First-principles data

According to DFT-PBEsol, Ga2S2Te (I41md) (-1.2% biaxial strain in the (001) plane) has an energy relative to the unstrained cell of 1.709 meV/atom and a mean in-plane stress, positive in tension of -0.793 GPa.
According to PET-OMat-S (machine-learned potential), B20 manganese monosilicide (+1% biaxial strain in the (001) plane, other dimensions held) has an energy relative to the unstrained cell of 2.732 meV/atom and a mean in-plane stress, positive in tension of 3.701 GPa.
At the PBE+D3 level, MgO2Zn (P3m1) (+2% biaxial strain in the (0001) plane) shows an energy relative to the unstrained cell of 5.119 meV/atom and a mean in-plane stress, positive in tension of 3.513 GPa.
According to PET-MAD-S 1.6 (machine-learned potential), Cd2Hf (P63/mmc) (+2% biaxial strain in the (0001) plane) has an energy relative to the unstrained cell of 10.18 meV/atom and a mean in-plane stress, positive in tension of 3.845 GPa.
At the DFT-PBEsol level, Au3CsSe2 (P-3m1) (-1.5% biaxial strain in the (10-10) plane) shows an energy relative to the unstrained cell of 0.630 meV/atom and a mean in-plane stress, positive in tension of -0.237 GPa.
According to PET-OMat-S+D3(BJ) (machine-learned potential), BaTi2O5 (barium dititanate) (C2) (-3.6% biaxial strain in the (100) plane) has an energy relative to the unstrained cell of 26.04 meV/atom and a mean in-plane stress, positive in tension of -9.867 GPa.
According to DFT-PBEsol, GaN3Sc2 (I4/mmm) (-3.6% uniaxial strain along [001], other dimensions held) has an energy relative to the unstrained cell of 18.66 meV/atom and a uniaxial stress, positive in tension of -16.29 GPa.
According to MEAM (force field), Co4Cu (Cm) (-3% uniaxial strain along [100]) has an energy relative to the unstrained cell of 7.673 meV/atom and a uniaxial stress, positive in tension of -7.334 GPa.
According to non-SCC DFTB (tight binding), high tridymite (silica) (+2.4% uniaxial strain along [11-20], other dimensions held) has an energy relative to the unstrained cell of 6.926 meV/atom and a uniaxial stress, positive in tension of 5.635 GPa.
At the PET-OMat-S (machine-learned potential) level, Ba2O6SnZr (Fm-3m) (+2% biaxial strain in the (001) plane, other dimensions held) shows an energy relative to the unstrained cell of 11.98 meV/atom and a mean in-plane stress, positive in tension of 6.042 GPa.
At the DFT (r2SCAN) level, C4GeSi3 (P3m1) (-0.5% biaxial strain in the (0001) plane) shows an energy relative to the unstrained cell of 1.051 meV/atom and a mean in-plane stress, positive in tension of -3.046 GPa.
According to DFT-PBEsol, AsIn2P (P-4m2) (+4.5% shear strain between [001] and [100]) has an energy relative to the unstrained cell of 6.383 meV/atom and a shear stress of 1.706 GPa.
According to DFT-PBE, HfZrGe2O8 (I-4) (+1.6% biaxial strain in the (001) plane, other dimensions held) has an energy relative to the unstrained cell of 9.262 meV/atom and a mean in-plane stress, positive in tension of 8.517 GPa.
At the MACE-MPA-0 (machine-learned potential) level, WO3 (tungsten trioxide) (Cmcm) (+3.6% uniaxial strain along [001]) shows an energy relative to the unstrained cell of 25.02 meV/atom and a uniaxial stress, positive in tension of 15.33 GPa.
According to DFT-PBEsol, Hg4SeTe2S (Aem2) (-2.25% biaxial strain in the (001) plane) has an energy relative to the unstrained cell of 3.828 meV/atom and a mean in-plane stress, positive in tension of -0.889 GPa.
At the DFT (LDA) level, InCu3O2 (P2) (+3.6% biaxial strain in the (001) plane) shows an energy relative to the unstrained cell of 1.562 meV/atom and a mean in-plane stress, positive in tension of 0.608 GPa.